DFT results

formula & symmetry & system & functional & remark & result & measured \\
\hline
In2AlAs3 & I-4m2 & (100) surface, 8.4 Å film & optB88-vdW & - & electron affinity 3.95 eV & - \\
ordered Sn0.25Ge1.75C & P3m1 & C-site P (PC) (site 3 of 4), doped with 25% phosphorus & DFT (PBE) & - & density of states within about 0.4 eV of the Fermi level 0.270 states/eV per atom & - \\
chalcopyrite CuGaS2 & I-42d & (110) surface, 3.8 Å film & DFT (PBEsol) & - & calculated band gap 2.24 eV & bulk CuGaS2 (I-42d): band gap = 2.53 eV \\
Cd2ZrO4 & Fd-3m & neutral vacant Zr site (VZr), supercell size: 28 atoms, reference: pure elements & MACE-MPA-0 (machine-learned potential) & - & formation energy 13.40 eV & - \\
HfZrCN & P21/m & (010) surface, 4.9 Å film & SevenNet-0 (machine-learned potential) & - & surface energy 2.81 J/m² & - \\
Mg6S2Se3Te & P3m1 & Cl substituting for S (site 1 of 2), 1 in 6 & DFT (PBEsol) & doubtful: the moment doesn't fit the electron count, so bands are partly filled on this k-mesh & net spin moment of the cell 0.778 μB; largest spin moment on one atom 0.022 μB & - \\
Pb6S5Se & P-3m1 & (10-10) face, 7.4 Å slab & DFT (PBEsol) & doubtful: it includes the strain energy of another functional's geometry & surface energy 0.45 J/m² & - \\
Al4P2AsSb & Cm & (010) surface, 10.1 Å film & DFT (PBE) & - & surface energy 0.65 J/m² & - \\
KNaTaNbO6 & Pmmm & - & optB86b-vdW & doubtful & hole mass (harmonic mean over directions) 1.584 m_e & - \\
Ni2Cu3 & Immm & - & PET-OMat-S (machine-learned potential) & - & lowest optical phonon at the zone centre (negative if imaginary) 107.8 cm⁻¹ & - \\
WP2 & C2/m & - & DFT (PBEsol) & - & formation energy -0.47 eV per atom & - \\
PtSSe & P21/m & Se-site P (PSe), doped with 12.5% phosphorus & GFN1-xTB (tight binding) & doubtful: it relaxed to a cell whose proportions differ from the given one's by over 8% & density of states within about 0.4 eV of the Fermi level 0.207 states/eV per atom & - \\
Bi3SbSeTe5 & Cm & freestanding sheet, number of layers: 1 & hybrid DFT (HSE06) & - & calculated band gap 1.32 eV & - \\
lead bromide & - & freestanding sheet & DFT (r2SCAN) & - & calculated band gap 3.18 eV & - \\
W2MoS5Se & - & freestanding sheet & DFT (r2SCAN) & - & lattice constant a 3.205 Å; lattice constant b 16.64 Å; height between the outermost atoms 3.289 Å & - \\
Ni3AgAl4 & Cmmm & - & DFT (PBE) & - & calculated band gap 0.00 eV & - \\
HfSn2SSe5 & Cm & freestanding sheet, 2 monolayers & SevenNet-l3i5+D3(BJ) (machine-learned potential) & - & cleavage energy 0.36 J/m² & - \\
WMo3S4Se4 & Cm & Mo-site vanadium (site 3 of 3), doped with 8.33% vanadium & PBE+D3(BJ) & - & lattice constant a 25.26 Å; lattice constant b 3.221 Å; lattice constant c 5.569 Å; mean distance from the doped site to its 6 nearest neighbours 2.393 Å; change in volume per atom -0.668 % & - \\
ordered In0.25Ga0.25Al0.5 & Pm & - & DFT (PBEsol) & - & mean distance from Ga to its 12 nearest neighbours 3.073 Å; mean distance from In to its 12 nearest neighbours 3.043 Å & - \\
K2TiF6 & P-3m1 & (10-10) surface, 19.8 Å film & SevenNet-0 (machine-learned potential) & - & surface energy 0.20 J/m² & - \\
Zn6SeTe5 & C2 & (100) surface, 19.1 Å film & DFT (PBE) & - & electron affinity 3.66 eV & - \\
VCoNiSi6 & I4mm & (100) face, 7.2 Å slab & DFT (r2SCAN) & doubtful: it includes the strain energy of another functional's geometry & surface energy 1.64 J/m² & - \\
hexagonal iron telluride & P63/mmc & - & DFT (PBE) & - & lattice constant a 4.119 Å; lattice constant c 5.062 Å; density 8.192 g/cm³; mean distance to the nearest neighbour 2.612 Å; shortest distance between two atoms 2.531 Å & a = 3.8, c = 5.65 Å (NiAs type, composition may deviate from nominal); FeTe (tetragonal, P4/nmm): density = 6.8 g/cm³ (298 K) \\
PbMgSSe & R3m & (11-20) face, 4.0 Å slab & optB88-vdW & - & ionization energy 5.51 eV & - \\
AlB2-type yttrium diboride & - & neutral interstitial O (O_i), Y-rich environment, 24 atoms per supercell & DFT (r2SCAN) & doubtful: it includes the strain energy of another functional's geometry & formation energy -2.27 eV & - \\
Mg3H2Cl4 & I4/mmm & - & HSE06@PBE & - & calculated band gap 4.97 eV & - \\
Fe3CoB4 & Amm2 & - & RPBE & - & density of states within about 0.4 eV of the Fermi level 0.725 states/eV per atom; spin polarisation near the Fermi level -43.42 %; largest spin moment on one atom 1.050 μB & - \\
scheelite-type zirconium germanate & - & neutral vacant O site (VO), cell size N_atoms = 24 & DFT (PBE) & doubtful & calculated widest gap near the Fermi level 2.674 eV & - \\
Cd3ZnS2Se2 & P1 & neutral Zn vacancy, 32-atom cell & PBE+D3(BJ) & doubtful: the moment doesn't fit the electron count, so bands are partly filled on this k-mesh & net spin moment of the cell 0.654 μB; largest spin moment on one atom 0.077 μB & - \\
EuZn3 & Fm-3m & - & DFT (PBEsol) & - & volume 18.2 Å³ per atom & - \\
Mg4Zn3O7 & C2/m & O-site F (FO) (site 4 of 4), substituted fraction x = 1/21 & DFT (r2SCAN) & doubtful: it includes the strain energy of another functional's geometry & substitution energy 1.44 eV & - \\
In2Al3As5 & R3m & - & DFT (PBEsol) & - & transverse speed of sound in a polycrystal 2.704 km/s; elastic Debye temperature 307.0 K & - \\